Computed values

Al [Fm-3m], H-N pair (interstitial H and interstitial N), 108-site supercell | RPBE on rescaled r²SCAN geometries (remark: not checked against measurements; takes r2SCAN's k-mesh correction, which is too large for this functional) | binding energy of the lowest-energy configuration found (positive = attractive) 0.118 eV
Cu [Fm-3m], Cl-Cl pair (Cl on Cu's site), 108-site supercell, 2.91 Å apart, on lattice sites 2.53 Å apart, sharing 2 host neighbours | r²SCAN (remark: this method missed its lab check on indium's pairs in Cu and Ag; the interaction reaches far, so further shells and periodic images may matter) | binding energy Eb (positive values indicate an attractive interaction) 0.647 eV
one Au adatom on free-standing graphene with a V2(H)4 divacancy, i.e. one H bonded to each of the 4 rim atoms | r²SCAN+rVV10 (remark: this method missed its lab check) | binding energy at the most stable site, relative to the free atom (positive = bound) 0.94 eV | transition-state energy for penetration relative to the free atom 1.13 eV | ΔE at the most stable site vs. bulk Au 2.87 eV | ETS for penetration vs. bulk Au 4.95 eV | most favourable site energy, adatom on the perfect sheet taken as zero -0.44 eV | energy difference between the penetration transition state and an adatom on the pristine sheet, positive if the transition state is higher 1.64 eV
cubic iridium [Fm-3m], C-O pair, with C interstitial and O substituting off-center for Ir,, 108-site supercell | RPBE on rescaled r²SCAN geometries (remark: not checked against measurements; may include binding to the vacancy beside O; the interaction reaches far, so further shells and periodic images may matter) | binding energy of the lowest-energy configuration found (positive = attractive) 1.088 eV